| Crystal | Space group | Functional | Remark | Result |
|---|---|---|---|---|
| Ag2Ga4Mg | Imm2 | r2SCAN meta-GGA | - | resistivity times mean free path along worst axis 12.1 ×10⁻¹⁶ Ω m² |
| Ag9Al2Sr | I4_1/amd | r2SCAN meta-GGA | - | absorption of a small sphere in water (400 to 700 nm) 30 μm²/μm³; absorption of a small sphere in water (700 to 1350 nm) 1.6 μm²/μm³ |
| Al3CuMg3Si2 | P-62m | r2SCAN meta-GGA | metallic, and in good metals electrons carry most of the heat | electronic thermal conductivity by Wiedemann Franz at 300 K 37 W/(m K); bulk over shear modulus 1.57; longitudinal sound speed 7.14 km/s; transverse sound speed 4.19 km/s; mean sound speed 4.64 km/s; Debye temperature 540 K; minimum lattice thermal conductivity 1.3 W/(m K) |
| C4H5N3O4S | P2_1/c | r²SCAN with spin–orbit coupling | - | valence spin splitting 0.00 meV; valence spin splitting coefficient α 0.00 eV Å; conduction spin splitting 0.00 meV; conduction spin splitting coefficient α 0.00 eV Å |
| Al2Ni3Y | P6/mmm | r2SCAN meta-GGA | - | resistivity times mean free path along worst axis 45.3 ×10⁻¹⁶ Ω m² |
| Cr2Rh3 | I4/mmm | r2SCAN meta-GGA | - | colour CIELAB (L*) 85; colour CIELAB (a*) 2; colour CIELAB (b*) 3; colour CIELAB (C*) 4 |
| Ge2Ru2Tm | I4/mmm | r2SCAN meta-GGA | - | permittivity at 633 nm (ε1) 5.6; permittivity at 633 nm (ε2) 16 |
| V3W | Cmcm | r2SCAN meta-GGA | - | nearest neighbours (V–V) 2.59 Å; nearest neighbours (V–W) 2.61 Å |